DFT results

| Compound | Case | Theory | Remark | Result |
|---|---|---|---|---|
| hydroxylated (1̄11) surface of monoclinic HfO₂ (2.3 terminal OH/nm², 2.3 bridging OH/nm², 2.3 H₂O/nm²) | surface O atom (bonded to 3 Hf, and to Ru of the adsorbate; 1.4 Å below the adsorbate-free surface's top heavy atom) beside intact adsorbed RuO4, adsorbed at an areal density of 0.76/nm² | r2SCAN ΔSCF on r2SCAN+rVV10 geometries | its lab check passed, but had no case like this; a bond of the surface opens | O 1s core ionization energy (relative to the vacuum level of the surface with no adsorbate, calibrated using one experimental peak) 535.07 eV; binding energy offset of the oxygen 1s photoemission peak from the substrate's own peak 0.33 eV; initial-state O 1s chemical shift referenced to the substrate signal 0.57 eV; ΔBE_final(O 1s) vs. substrate peak -0.24 eV |
| chlorinated α-Al₂O₃ (0001), terminal Cl at 5.1 nm⁻², bridging OH at 5.1 nm⁻² | surface O atom (bonded to 3 Al, and to Al of the adsorbate; 2.6 Å below the adsorbate-free surface's top heavy atom; one of 2 alike) beside the adsorbed product of the step O-H* + AlMe2(OiPr) → O-AlMe(OiPr)* + CH4, adsorbed at an areal density of 0.73/nm² | HSE06 ΔSCF on r2SCAN+rVV10 geometries | its lab check passed, but had no case like this; the product may have lower forms | O 1s core ionization energy (relative to the vacuum level of the surface with no adsorbate, calibrated using one experimental peak) 538.71 eV; binding energy offset of the oxygen 1s photoemission peak from the substrate's own peak 0.63 eV |
| α-cristobalite SiO₂(101) surface with 4.9 OCH₃ groups per nm² | surface O atom (bonded to Si, and to Al of the adsorbate; 1.3 Å below the adsorbate-free surface's top heavy atom) beside reacted AlMe3 (split into C2H6Al (on O) and C2H6 (with CH3 from the slab, with no bond to the surface)), adsorbed at an areal density of 0.61/nm² | PBEsol ΔSCF on r2SCAN+rVV10 geometries | its lab check passed, but had no case like this; other products may be lower | O 1s core ionization energy (relative to the vacuum level of the surface with no adsorbate, calibrated using one experimental peak) 535.52 eV; binding energy offset of the oxygen 1s photoemission peak from the substrate's own peak -1.34 eV |
| hydroxylated hexagonal La2O3(0001), with 10.0 OH per nm² | O atom (bonded to C, and to La of the surface; accepting an H bond from O) of intact adsorbed acetylacetone (enol), coverage 0.83 per nm² | HSE06 ΔSCF on r2SCAN+rVV10 geometries | its lab check passed, but had no case like this; one of several forms of this termination; the surface is metastable, as it has a lower form; at best metastable, as a reacted form is lower; a bond of the surface opens; a little less sure, as it converged slowly | O 1s core ionization energy (relative to the vacuum level of the surface with no adsorbate, calibrated using one experimental peak) 534.35 eV |
| amorphous InGaZnO4 with 6.9 OH per nm² | O atom (in C2H7OSn; bonded to H and Sn; accepting an H bond from O, donating an H bond to O) of the adsorbed product of the step O-SnMe3* + H2O → O-SnMe2(OH)* + CH4 (earlier: SnMe4 binds at O-H and loses Me as CH4), coverage 0.86 per nm² | r2SCAN ΔSCF on r2SCAN+rVV10 geometries | its lab check passed, but had no case like this; one small patch, and a learned potential made the glass; the surface is metastable, as it has a lower form; the product may have lower forms | O 1s core ionization energy (relative to the vacuum level of the surface with no adsorbate, calibrated using one experimental peak) 536.11 eV; binding energy offset of the oxygen 1s photoemission peak from the substrate's own peak 1.56 eV; initial-state O 1s chemical shift referenced to the substrate signal 0.35 eV; ΔBE_final(O 1s) vs. substrate peak 1.21 eV |
| hydroxylated wurtzite ZnO(0001), with 5.6 bridging OH per nm² | O atom (in C2H5OZn; bonded to C and Zn) of the adsorbed product of the step O-ZnEt* + N2O → O-Zn(OEt)* + N2 (earlier: ZnEt2 binds at O-H and loses Et as C2H6), coverage 0.92 per nm² | HSE06 ΔSCF on r2SCAN+rVV10 geometries | its lab check passed, but had no case like this; the slab has an unscreened polarization field; the slab's own field lowers the top's lines by roughly 0.2 eV against the substrate's; the product may have lower forms | O 1s core ionization energy (relative to the vacuum level of the surface with no adsorbate, calibrated using one experimental peak) 533.67 eV; binding energy offset of the oxygen 1s photoemission peak from the substrate's own peak 0.56 eV |